Simulation summary

Formula & Space group & Case & Functional & Remark & Result \\
\hline
La3Si2C2 & I4/mmm & (100) surface, 9.5 Å film & r²SCAN+SOC & - & average DOS within approximately ±0.2 eV of the Fermi level 0.726 states/eV per atom \\
RhTi2 & I4/mmm, tetragonal & (001) face, film thickness 19.4 Å & HSE06 hybrid DFT & - & average DOS within approximately ±0.2 eV of the Fermi level 0.693 states/eV per atom \\
HfTiN & P3m1 & (11-20) surface, 6.2 Å film & r2SCAN meta-GGA & - & average DOS within approximately ±0.2 eV of the Fermi level 0.704 states/eV per atom \\
AuLa2Si2Zn & P-6m2, hexagonal & - & HSEsol & - & average DOS within approximately ±0.2 eV of the Fermi level 0.654 states/eV per atom \\
LaNi2Zn5 & - & (010) film, about 7 Å thick (on the ordered crystal's own axes) & GGA-PBEsol & - & average DOS within approximately ±0.2 eV of the Fermi level 0.535 states/eV per atom \\
Au2MgSrZn2 & P-3m1, trigonal & (11-20) face, film thickness 6.7 Å & rMS-RPBEl & - & average DOS within approximately ±0.2 eV of the Fermi level 0.550 states/eV per atom \\
AlCaPt & - & (10-10) slab, roughly 12 angstroms thick, using the ordered phase's crystallographic axes, outermost calcium atoms replaced by zirconium & DFT-LDA & - & average DOS within approximately ±0.2 eV of the Fermi level 0.610 states/eV per atom \\
CuHfPdPt & I-4m2, tetragonal & - & DFT-LDA & - & average DOS within approximately ±0.2 eV of the Fermi level 0.370 states/eV per atom; average v_F 5.473 10⁵ m/s \\
GeOZr3 & Cmcm, orthorhombic & (110) face, film thickness 6.7 Å & GGA-PBEsol & - & average DOS within approximately ±0.2 eV of the Fermi level 0.880 states/eV per atom \\
BaAuO2 & P63/mmc & (11-20) surface, 4.2 Å film & r²SCAN+D3(BJ) & doubtful: a missing or small moment may come from starting with too little spin, or none & average DOS within approximately ±0.2 eV of the Fermi level 1.709 states/eV per atom \\
MoPt & P4/mmm, tetragonal & (101) face, film thickness 4.5 Å & LDA (VWN) & doubtful & average DOS within approximately ±0.2 eV of the Fermi level 1.207 states/eV per atom \\
Ga2Mo2Ti & P4/mbm, tetragonal & (100) face, film thickness 13.3 Å & r²SCAN+SOC & - & average DOS within approximately ±0.2 eV of the Fermi level 0.671 states/eV per atom \\
NbS3SeW & Pm, monoclinic & isolated sheet, layer count 1 & optB88-vdW & - & average DOS within approximately ±0.2 eV of the Fermi level 0.464 states/eV per atom \\
Cr8Mo & I4/mmm, tetragonal & - & v2-sregTM & - & average DOS within approximately ±0.2 eV of the Fermi level 0.667 states/eV per atom \\
CaScSe2 & R-3m, rhombohedral & (10-10) face, film thickness 4.5 Å & GGA-PBEsol & - & average DOS within approximately ±0.2 eV of the Fermi level 0.750 states/eV per atom \\
Zr5Fe4Rh & P4/mmm & - & HSE06 hybrid DFT & - & average DOS within approximately ±0.2 eV of the Fermi level 0.486 states/eV per atom; spin polarisation near the Fermi level -9.85 %; largest local magnetic moment (spin contribution) 2.404 Bohr magnetons \\
Ru2Ti3W & - & (110) slab, thickness of about 9 Å, with substitution of the outermost Ru by Co & GGA-PBEsol & - & average DOS within approximately ±0.2 eV of the Fermi level 1.177 states/eV per atom; spin polarisation near the Fermi level 0.15 %; largest local magnetic moment (spin contribution) 0.019 Bohr magnetons \\
Al3Ga7 & C2/m, monoclinic & (110) face, film thickness 15.3 Å & DFT-LDA & - & average DOS within approximately ±0.2 eV of the Fermi level 0.400 states/eV per atom \\
CoIr2Pt & R3m, rhombohedral & (11-20) face, film thickness 4.0 Å & r2SCAN meta-GGA & - & average DOS within approximately ±0.2 eV of the Fermi level 1.008 states/eV per atom; spin polarisation near the Fermi level -18.29 %; largest local magnetic moment (spin contribution) 2.226 Bohr magnetons \\
Hf3InTi2 & Cmmm, orthorhombic & (010) face, film thickness 6.6 Å & DFT-LDA & - & average DOS within approximately ±0.2 eV of the Fermi level 2.023 states/eV per atom \\
AsBa3 & R-3m, rhombohedral & (11-20) face, film thickness 4.6 Å & MS-PBEl & - & average DOS within approximately ±0.2 eV of the Fermi level 1.373 states/eV per atom \\
InScZn & P-62m, hexagonal & (10-10) face, film thickness 6.6 Å & r²SCAN+SOC & - & average DOS within approximately ±0.2 eV of the Fermi level 0.855 states/eV per atom \\
Nb9Ta2 & C2/m, monoclinic & (001) face, film thickness 12.4 Å & HSE06 hybrid DFT & - & average DOS within approximately ±0.2 eV of the Fermi level 1.042 states/eV per atom \\
Co4IrRu & Amm2, orthorhombic & (010) face, film thickness 5.2 Å & DFT-LDA & - & average DOS within approximately ±0.2 eV of the Fermi level 1.524 states/eV per atom; spin polarisation near the Fermi level -23.44 %; largest local magnetic moment (spin contribution) 1.747 Bohr magnetons \\
VCu2 & I4/mmm & (001) surface, 11.3 Å film & r2SCAN meta-GGA & - & average DOS within approximately ±0.2 eV of the Fermi level 1.041 states/eV per atom \\
In5PtY3 & P-62m, hexagonal & (10-10) face, film thickness 19.2 Å & DFT-LDA & - & average DOS within approximately ±0.2 eV of the Fermi level 0.481 states/eV per atom \\
Ru3Co2 & P-3m1 & (10-10) surface, 9.1 Å film & GGA-PBEsol & - & average DOS within approximately ±0.2 eV of the Fermi level 1.291 states/eV per atom; spin polarisation near the Fermi level -3.09 %; largest local magnetic moment (spin contribution) 1.686 Bohr magnetons \\
AuCoCu4Sn6 & C2/m, monoclinic & (100) face, film thickness 6.2 Å & r2SCAN meta-GGA & - & average DOS within approximately ±0.2 eV of the Fermi level 0.519 states/eV per atom \\
CaSbSc & I4/mmm, tetragonal & (001) face, film thickness 16.0 Å & r2SCAN meta-GGA & - & average DOS within approximately ±0.2 eV of the Fermi level 1.096 states/eV per atom \\
La2O2Sn3Y4 & I4/mmm, tetragonal & (101) face, film thickness 13.7 Å & HISS & - & average DOS within approximately ±0.2 eV of the Fermi level 0.442 states/eV per atom \\
Pd2Te & - & (001) film, about 12 Å thick, with Pt for the outermost Pd & SCAN+rVV10 & - & average DOS within approximately ±0.2 eV of the Fermi level 0.451 states/eV per atom \\
Ti2NbSn & Ama2 & (110) surface, 6.4 Å film & GGA-PBEsol & - & average DOS within approximately ±0.2 eV of the Fermi level 1.282 states/eV per atom \\